PBEsol run on trigonal Li₂Nb₂Se₃S (P3m1) finished: lowest Γ-point phonon frequency excluding acoustic modes (imaginary reported as negative) = 49.24 1/cm
SevenNet-l3i5 (machine-learned potential) run on rhombohedral HfTa₂MoC₃ (R3m) finished: lowest Γ-point phonon frequency excluding acoustic modes (imaginary reported as negative) = 67.09 1/cm
r²SCAN run on tetragonal Rh₂CoAl₃ (P4/mmm) finished: lowest Γ-point phonon frequency excluding acoustic modes (imaginary reported as negative) = 127.5 1/cm
r²SCAN run on tetragonal Ba₂Cu₃Se₂O₂ (I4/mmm) finished: lowest Γ-point phonon frequency excluding acoustic modes (imaginary reported as negative) = 49.02 1/cm
PBEsol run on hexagonal Nb₂ZnAl₃ (P6₃/mmc) finished: lowest Γ-point phonon frequency excluding acoustic modes (imaginary reported as negative) = 104.3 1/cm
PET-OMat-S (machine-learned potential) run on Hf4FePt (P4/mcc) finished: lowest Γ-point phonon frequency excluding acoustic modes (imaginary reported as negative) = 62.46 1/cm
MACE-MPA-0 (machine-learned potential) run on tetragonal YNi₂Cu₄ (I4/mmm) finished: lowest Γ-point phonon frequency excluding acoustic modes (imaginary reported as negative) = 95.05 1/cm
PBEsol run on tetragonal CaRhPtGa₂ (P4/nmm) finished: lowest Γ-point phonon frequency excluding acoustic modes (imaginary reported as negative) = 44.64 1/cm
PBEsol run on tetragonal FeNi₅Ga₂ (I4/mmm) finished: lowest Γ-point phonon frequency excluding acoustic modes (imaginary reported as negative) = 153.3 1/cm
PBEsol run on hexagonal Zr₂TiNbN₄ (P-6m2) finished: lowest Γ-point phonon frequency excluding acoustic modes (imaginary reported as negative) = 116.5 1/cm
PBEsol run on orthorhombic Pb₂CdSSe₂ (Imm2) finished: lowest Γ-point phonon frequency excluding acoustic modes (imaginary reported as negative) = 13.01 1/cm
PET-OMat-S (machine-learned potential) run on Mn2AgAl3 (P4/mmm) finished: lowest Γ-point phonon frequency excluding acoustic modes (imaginary reported as negative) = 66.39 1/cm
PET-OMat-S+D3(BJ) (machine-learned potential) run on Na2PtI6 (R-3) finished: lowest Γ-point phonon frequency excluding acoustic modes (imaginary reported as negative) = 38.32 1/cm
PET-OMat-S (machine-learned potential) run on monoclinic Ca₂NbN₃ (C2/c) finished: lowest Γ-point phonon frequency excluding acoustic modes (imaginary reported as negative) = -53.99 1/cm
MACE-MPA-0 (machine-learned potential) run on cubic Cr₂CoGe (F-43m) finished: lowest Γ-point phonon frequency excluding acoustic modes (imaginary reported as negative) = 172.0 1/cm
PBEsol run on tetragonal Ga₂SnBi₂ (I4/mmm) finished: lowest Γ-point phonon frequency excluding acoustic modes (imaginary reported as negative) = 45.05 1/cm
PET-MAD-S 1.6 (machine-learned potential) run on monoclinic In₄GaP₂As₃ (C2) finished: lowest Γ-point phonon frequency excluding acoustic modes (imaginary reported as negative) = 69.08 1/cm
PBEsol run on trigonal Hf₂TaC₂N (P3m1) finished: lowest Γ-point phonon frequency excluding acoustic modes (imaginary reported as negative) = 94.27 1/cm
MACE-MPA-0 (machine-learned potential) run on tetragonal Ca₃Ag₂Zn (P4/mmm) finished: lowest Γ-point phonon frequency excluding acoustic modes (imaginary reported as negative) = 56.89 1/cm
PET-OMat-S (machine-learned potential) run on tetragonal Co₂PtNi₂ (I4/mmm) finished: lowest Γ-point phonon frequency excluding acoustic modes (imaginary reported as negative) = 93.27 1/cm
MACE-MPA-0 (machine-learned potential) run on tetragonal MgMnAu₂ (P4/mmm) finished: lowest Γ-point phonon frequency excluding acoustic modes (imaginary reported as negative) = 64.85 1/cm
PBEsol run on Hf4SbAs2P (P-6m2) finished: lowest Γ-point phonon frequency excluding acoustic modes (imaginary reported as negative) = 75.37 1/cm
EAM (force field) run on Ti4TaAl5 (P2/m) finished: lowest Γ-point phonon frequency excluding acoustic modes (imaginary reported as negative) = -62.36 1/cm
r²SCAN run on tetragonal Ti₂MoFe (P4/mmm) finished: lowest Γ-point phonon frequency excluding acoustic modes (imaginary reported as negative) = 160.4 1/cm